CuTaO3 (#167)
functional: r2SCAN+U+rVV10
shear modulus: 84.3 GPa
tensile modulus: 225 GPa

Mn24Pd5 (C2)
functional: r2SCAN meta-GGA
shear modulus: 51 GPa
tensile modulus: 128 GPa

Ba3NbO6 (#1)
functional: r2SCAN meta-GGA
shear modulus: 29 GPa
tensile modulus: 78 GPa

lautite (CuAsS) (Pnma)
functional: r2SCAN meta-GGA
shear modulus: 34 GPa
tensile modulus: 90 GPa

CoAl2 (#164)
functional: r2SCAN meta-GGA
shear modulus: 50 GPa
tensile modulus: 134 GPa

TiIrBe2 (#225)
functional: r2SCAN meta-GGA
shear modulus: 71 GPa
tensile modulus: 191 GPa

Y2MgCo5Ni4 (#160)
functional: DFT (PBEsol)
shear modulus: 59 GPa
tensile modulus: 156 GPa

Mn3Ga2Si4 (Cmcm)
functional: DFT (PBEsol)
shear modulus: 118 GPa
tensile modulus: 290 GPa

CaCd2Cl6 (Pnnm)
functional: r2SCAN meta-GGA
shear modulus: 15 GPa
tensile modulus: 38 GPa

KSrTaTcO6 (#65)
functional: r2SCAN meta-GGA
shear modulus: 115 GPa
tensile modulus: 287 GPa

Hf3VRu8Ge4 (#221)
functional: DFT (PBEsol)
shear modulus: 112 GPa
tensile modulus: 291 GPa

LiCa3OsO6 (#167)
functional: r2SCAN meta-GGA
shear modulus: 62 GPa
tensile modulus: 157 GPa

NaFeCr2O8 (C2/m)
functional: r2SCAN+U
shear modulus: 29 GPa
tensile modulus: 70 GPa

Fe6AlGe (#123)
functional: r2SCAN meta-GGA
shear modulus: 66 GPa
tensile modulus: 175 GPa

gamma-indium sesquiselenide
functional: r2SCAN+rVV10
shear modulus: 14 GPa
tensile modulus: 35 GPa

Na3Ru3Mo5O24 (#1)
functional: r2SCAN+U
shear modulus: 50 GPa
tensile modulus: 128 GPa

ilmenite-type magnesium metastannate
functional: r2SCAN meta-GGA
shear modulus: 85 GPa
tensile modulus: 216 GPa

Ca2Cu5O7 (#10)
functional: r2SCAN+U+rVV10
shear modulus: 50 GPa
tensile modulus: 133 GPa

In4C4PH12ClF12 (#216)
functional: r2SCAN meta-GGA
shear modulus: 21 GPa
tensile modulus: 57 GPa

Ag2TaXeF11 (#8)
functional: r2SCAN+rVV10
shear modulus: 13 GPa
tensile modulus: 35 GPa

CuMn(CO3)2 (P21/c)
functional: r2SCAN+U
shear modulus: 49 GPa
tensile modulus: 128 GPa

tungsten tetraboride (#194)
functional: r2SCAN meta-GGA
shear modulus: 230 GPa
tensile modulus: 552 GPa

Nb2VO3 (#99)
functional: r2SCAN meta-GGA
shear modulus: 140 GPa
tensile modulus: 350 GPa

MgMo3O6 (#7)
functional: r2SCAN+U
shear modulus: 66 GPa
tensile modulus: 177 GPa

MnCo2B (#71)
functional: r2SCAN meta-GGA
shear modulus: 77 GPa
tensile modulus: 204 GPa

VMn6C3 (#186)
functional: r2SCAN meta-GGA
shear modulus: 87 GPa
tensile modulus: 217 GPa

GdTi4Fe5 (#123)
functional: r2SCAN meta-GGA
shear modulus: 32 GPa
tensile modulus: 87 GPa

Ba2V5SbAs4 (I4/m)
functional: r2SCAN meta-GGA
shear modulus: 25 GPa
tensile modulus: 63 GPa

Zn11Fe2O14 (#160)
functional: r2SCAN+U
shear modulus: 47 GPa
tensile modulus: 128 GPa

CdTi2Se4 (#12)
functional: r2SCAN meta-GGA
shear modulus: 25 GPa
tensile modulus: 65 GPa

SrTmCuFeO5 (#99)
functional: r2SCAN+U
shear modulus: 67 GPa
tensile modulus: 173 GPa

La2NiN2 (#139)
functional: r2SCAN meta-GGA
shear modulus: 54 GPa
tensile modulus: 141 GPa